When CaLuS2 [No. 123] is calculated with LDA, the DOS near E_F (about ±0.2 eV) is 0.264 states/eV per atom, the average band velocity magnitude at E_F is 8.530 10⁵ m/s, the modulus of rigidity (Hill average) is 60.29 GPa, the E_VRH is 149.2 GPa, the single-crystal elastic constant C11 is 166.3 GPa and the single-crystal elastic constant C12 is 93.77 GPa. When Hg4Cd3Se2Te5 [No. 160] (on the lattice of Hg4Zn3Se2Te5) is calculated with LDA, the calculated band gap is 0.00 eV. We ran PET-OMat-S (machine-learned potential) on RbNbSe3 [No. 36] and found that its cell volume per atom is 30.9 A^3/atom. We ran LDA on Ta3Ru [P4/mmm] and found that its DOS near E_F (about ±0.4 eV) is 0.563 states/eV per atom. When HfPdSi [No. 187] is calculated with GGA-PBEsol, the orientation-averaged ρλ product is 14.45 10⁻¹⁶ Ω m², the resistivity–mean free path product in the basal plane is 19.40 10⁻¹⁶ Ω m², the ρ_0 × λ (∥ c) is 9.565 10⁻¹⁶ Ω m², the Hill-averaged Poisson ratio is 0.298, the longitudinal acoustic velocity (polycrystalline average) is 5.133 km s⁻¹ and the S-wave velocity of the polycrystalline material is 2.751 km s⁻¹. We ran GGA-PBEsol on skutterudite cobalt triantimonide (at 1.5 GPa) and found that its minimum optical phonon frequency ω_min at the Γ point (imaginary modes negative) is 79.30 cm^-1, its average lattice thermal conductivity at 300 K is 12.04 W/m-K and its direction-averaged lattice contribution to the thermal conductivity at 300 K with every element isotopically pure is 12.19 W/m-K. Experimentally, CoSb3 (skutterudite, Im-3) at ambient pressure has a thermal conductivity of 5 W/(m K) (300 K). When V3ReW2P6 [No. 162] is calculated with HSE, the cell volume per atom is 13.4 A^3/atom. When Sr2MnHgO2Se2 [No. 8] is calculated with r²SCAN, the average distance from the Hg site to its first coordination shell is 2.166 Å. When ScSbO4 [No. 14] is calculated with GGA-PBEsol, the polarization-averaged long-wavelength refractive index is 2.145. When Sn3Si5 [I-42m] is calculated with GGA-PBEsol, the enthalpy of formation is 0.12 eV per atom. We ran rVV10 on AgSeO3 [No. 2] and found that its cell volume per atom is 16.6 A^3/atom. We ran r²SCANh on GaB2P2Sb [No. 156] (at 5 GPa) and found that its calculated band gap is 0.77 eV. We ran HSE on K3Ag3P2 [R-3m] (on the lattice of K3Ag3As2) and found that its calculated lowest direct bandgap is 1.858 eV. We ran HSE06+BSE on Mg2Al2S3Te2 [P-3m1] (at 3 GPa) and found that its BSE refractive index at 589 nm is 2.795. When K2SnTeO6 [No. 146] is calculated with r²SCAN, the calculated band gap is 3.33 eV. We ran r²SCAN+SOC on In2GaAsSb2 [No. 156] and found that its cell volume per atom is 30.8 A^3/atom.